Computed values

Zr3PdPt2In2Al (#38) was studied in r2SCAN, where its interband ε2 (3 eV) equals 14 and its interband ε2 (5 eV) equals 11. Bi5Cu2O12 (#12) was studied in r2SCAN, where its log moment slope with log volume equals 0.12 and its hydrostatic bulk modulus equals 134 GPa. Within r2SCAN, Ba2GaSn (#11) is found to have an electrons per atom (filled shells, Sn 5s) of 1.5, a band centre from the valence band top (filled shells, Sn 5s) of -6.74 eV, an electrons per atom (filled shells, Sn 5p) of 3.6 and a band centre from the valence band top (filled shells, Sn 5p) of -1.42 eV. Within r2SCAN, Ca8Rh2Au (#8) is found to have an electrons per atom (filled shells, Rh 4d) of 9.1, a band centre from the Fermi level (filled shells, Rh 4d) of -1.81 eV, an electrons per atom (filled shells, Au 5d) of 9.9 and a band centre from the Fermi level (filled shells, Au 5d) of -4.74 eV. Within r2SCAN, Na3(HSO4)(SO4) (#14) is found to have an energy above hull of 0.0 meV/atom, a cohesive energy of 4.24 eV/atom and a density of 2.43 g/cm³. MnV3S8 (#186) was studied in r2SCAN, where its field gradient Vzz (Mn) equals -0.60 ×10²¹ V/m², its field gradient's asymmetry (Mn) equals 0.00, its quadrupole coupling size (Mn) equals 4.76 MHz, its highest NQR line (Mn) equals 1.43 MHz, its field gradient Vzz (V) equals -3.06 ×10²¹ V/m² and its field gradient's asymmetry (V) equals 0.27. Within r2SCAN, Pb2Cd3(SeO3)4I2 (#13) is found to have an electrons per atom (filled shells, Se 4p) of 2.1, a band centre from the valence band top (filled shells, Se 4p) of -5.18 eV, an electrons per atom (filled shells, I 5p) of 5.5, a band centre from the valence band top (filled shells, I 5p) of -0.65 eV, an electrons per atom (filled shells, O 2p) of 5.0 and a band centre from the valence band top (filled shells, O 2p) of -3.19 eV. Within r2SCAN, Tl2Ni3PtSe6 (#164) is found to have an energy above hull of 11 meV/atom, a cohesive energy of 3.68 eV/atom, a density of 7.72 g/cm³ and a formation energy with spin-orbit coupling of -0.408 eV/atom. Within r²SCAN+rVV10, PbGaIBr4 (#12) is found to have an energy above hull of 70 meV/atom, a cohesive energy of 2.78 eV/atom, a density of 4.39 g/cm³ and a formation energy with spin-orbit coupling of -0.813 eV/atom. Within r2SCAN, Sc5CoPt2In2 (#127) is found to have a net magnetic moment of 0.00 μB/atom. Within r2SCAN, Fe3GeC (Cmcm) is found to have a resistivity times mean free path along worst axis of 87.5 ×10⁻¹⁶ Ω m². Ba2TiTe4 (#11) was studied in r²SCAN+rVV10, where its field gradient Vzz (Ti) equals 1.39 ×10²¹ V/m², its field gradient's asymmetry (Ti) equals 0.65, its quadrupole coupling size (Ti) equals 8.31 MHz and its highest NQR line (Ti) equals 1.70 MHz. Within r²SCAN+rVV10 shifted to the HSE06 gap, PrHI2 (#160) is found to have a refractive index at long wavelengths of 2.29, an electronic permittivity of 5.25, a refractive index at 589 nm of 2.40, a birefringence at long wavelengths of 0.024, a birefringence at 589 nm of 0.038 and a Abbe number of 16. La4AuPS2 (P2/m) was studied in r²SCAN+rVV10, where its nearest neighbours (La–S) equals 2.93 Å, its nearest neighbours (La–P) equals 2.98 Å and its nearest neighbours (La–Au) equals 3.06 Å. Within r2SCAN, Zr2NiZn6 (P-3m1) is found to have a unscreened plasma energy of free electrons of 3.46 eV, a least unscreened plasma energy over polarisations of 3.18 eV, a lowest plasmon of 13.87 eV, a plasmonic quality −ε1/ε2 at 633 nm of 0.06, a sunlight absorbed by an opaque piece of 39 % and a daylight through a 10 nm film of 23 %. Within r2SCAN, Ca2Pb (Pnma) is found to have an electron density of states mass of 0.49 m_e, an effective density of conduction states at 300 K of 8.5e+18 per cm³, a distance to the next conduction band of 0.00 eV, a hole mass of 0.25 m_e, a hole density of states mass of 0.48 m_e and an effective density of valence states at 300 K of 8.5e+18 per cm³.